Crystal & Symmetry & Functional & Result \\
\hline
AgBiO2 & #12 & HSE06 & calculated Eg^dir 3.25 eV; calculated electronic band gap Eg with SOC included 2.35 eV; calculated Eg^dir (with SOC) 3.11 eV \\
Tl2TaCl6 & #12 & HSE06 & calculated Eg^dir 1.47 eV \\
C4H9NaO7 & #2 & HSE06 & calculated Eg^dir 4.50 eV; calculated electronic band gap Eg with SOC included 4.50 eV \\
CsAlO2 & #227 & HSE06 & calculated Eg^dir 6.15 eV; calculated electronic band gap Eg with SOC included 6.15 eV \\